Computed values

ordered MoS0.25Se1.75 (P3m1), biaxially strained by -0.5% in the (0001) plane by PBE+D3(BJ) => volume 19.3 Å³/atom
Si4C3Ge (Pmm2), at 6 GPa by DFT-LDA => density of states within about 0.2 eV of the Fermi level 0.134 states/eV per atom